Calculated properties

tetragonal Ru4 Ti5 W1 in No. 123 / r²SCAN+rVV10 (remark: doubtful: it includes the strain energy of another functional's geometry) / enthalpy of formation: -0.66 eV/atom
orthorhombic Co1 Cu1 La2 Si4 in No. 38 / PBEsol+SOC / mean density of states in a window of roughly ±0.2 eV centred on EF: 0.447 states/eV per atom
triclinic Co1 Ni1 Pd2 Sb8 in No. 2 / HSE06 / atomic volume: 21.3 Å³/atom
monoclinic Co1 Ni2 Se4 in No. 12, +1% biaxial strain in the (010) plane, other dimensions held / r²SCAN / mean nearest-neighbor separation: 2.397 Å / shortest Co–X distance (X in the first shell): 2.429 Å / distance from Co to its farthest first-shell neighbor: 2.791 Å